First-principles data

| crystal | space group | system | theory | remark | result | experimental value |
|---|---|---|---|---|---|---|
| ordered Hf0.75Zr0.25N (010) surface | C2/m, #12 | 4.8 Å film | GGA-PBEsol | - | surface formation energy 3.08 J m-2 | - |
| CsCl-type PdMn | - | - | GGA-PBEsol | - | DOS within ~0.4 eV of E_F 0.568 states/eV per atom; spin polarization near E_F -44.70 %; largest on-site spin moment 3.879 μ_B; direction-averaged Drude plasma frequency 6.588 eV; ρ × λ (directional average) 8.123 10⁻¹⁶ Ω m² | PdMn (CuAuI type, P4/mmm): ordered moment 4.4 μB (for Mn, 298 K, neutron diffraction) |
| Pt6SiGe2 | P-6, #174 | - | r²SCAN | - | mean atomic volume 15.2 Å³/atom | - |
| Ni3Cu3Al2 (11-20) surface | R-3m, #166 | 10.2 Å film | GGA-PBE | - | mean nearest-neighbour (NN) spacing 2.444 Å; slab thickness d between the centres of the outermost atoms 8.216 Å; shortest nearest-neighbor distance 2.387 Å | - |
| HfSn2 (0001) surface | P6_222, #180 | 5.1 Å film | GGA-PBEsol | doubtful: it includes the strain energy of another functional's geometry | surface formation energy 1.23 J m-2 | - |
| HfMoSi | Pnma | (010) surface, 6.9 Å film | GGA-PBE | - | vacuum work function 3.98 eV | - |
| SnGeSi8C10 | P1, #1 | - | r²SCAN | doubtful: it includes the strain energy of another functional's geometry | enthalpy of formation -0.15 eV atom⁻¹ | - |
| ZrTiCoSi2 | I-4m2 | (100) surface, 3.8 Å film | r²SCAN | doubtful: it includes the strain energy of another functional's geometry | surface formation energy 1.80 J m-2 | - |